At the DFT (PBE) level, the (100) face of CrPAs [C2/m, no. 12] (7.3 Å thick film) (remark: doubtful) shows a density of states N(E) averaged over approximately E_F ± 0.2 eV of 0.706 states/eV per atom.

According to DFT (PBE), the (11-20) face of ruthenium iridium silicide (RuIrSi4) [R-3m, no. 166] (4.0 Å thick film) has a density of states N(E) averaged over approximately E_F ± 0.2 eV of 0.624 states/eV per atom.

At the r2SCAN meta-GGA level, lithium silver palladium hydride (LiAg3Pd2H4) [Amm2, no. 38] shows a density of states N(E) averaged over approximately E_F ± 0.2 eV of 0.113 states/eV per atom.

According to DFT (PBEsol), the (001) surface of Ta3Ge4Si2 [C2] (13.4 Å film) (remark: doubtful) has a density of states N(E) averaged over approximately E_F ± 0.2 eV of 0.613 states/eV per atom.

According to PW91, a thin film exposing the (001) face of copper antimonide (Cu2Sb) (approximately 12 Å thick, with Pb on the outermost Sb sites) has a density of states N(E) averaged over approximately E_F ± 0.2 eV of 0.406 states/eV per atom.

According to vdW-DF2, the (010) face of nickel silicide (NiSi) [Pmmn, no. 59] (8.2 Å thick film) has a density of states N(E) averaged over approximately E_F ± 0.2 eV of 0.388 states/eV per atom.

At the DFT (PBE) level, the (010) surface of WNbO4 [Cmmm] (10.6 Å film) shows a density of states N(E) averaged over approximately E_F ± 0.2 eV of 0.465 states/eV per atom.

According to DFT (PBEsol), the (101) surface of CuO [P42/mmc] (7.7 Å film) has a density of states N(E) averaged over approximately E_F ± 0.2 eV of 0.669 states/eV per atom.